First-principles data

Crystal & Case & Functional & Remark & Initial-state In 1s binding-energy shift (relative to its element's mean in the defect-free film) [eV] & Initial-state In 1s binding-energy shift (relative to the same atom without the defect) [eV] \\
\hline
InGaZnO4 (amorphous, low density, 4.75 g/cm³) & In atom (with a share of the trapped electrons; neighbours O at 2.09, 2.15 and 2.18 Å; nearest metal Zn at 2.79 Å; 1.62 Å from the defect) at an O vacancy (charge 0; the missing O was bonded to 1 In, 1 Ga and 1 Zn; nearest metals In at 1.6 Å, Ga at 1.7 Å, Zn at 1.8 Å, In at 3.7 Å and Zn at 4.0 Å) & DFT (r2SCAN) & not checked against measurements; a learned potential made the glass; with the core hole its sign may differ & 0.73 & 0.29 \\